DFT results

Calculations on an O atom (of a hydroxyl; neighbours In at 2.12 Å (which has 5 O), Zn at 2.17 Å (5 O), In at 2.37 Å (6 O); H at 0.973 Å; 0.97 Å from the defect) at interstitial H (charge +1; as a hydroxyl; nearest metals Ga at 2.6 Å, Zn at 2.7 Å, In at 2.7 Å, In at 3.0 Å and In at 3.0 Å) in InGaZnO4 quenched into the amorphous state at 270 K ps⁻¹ with HSE06 ΔSCF on r2SCAN geometries (remark: a learned potential made the glass; includes a lasting rearrangement of the glass; without the cell's charged background, about 0.2 eV higher per unit of positive charge) yield an O 1s core-level binding energy shift relative to the O average in the defect-free film of 1.67 eV.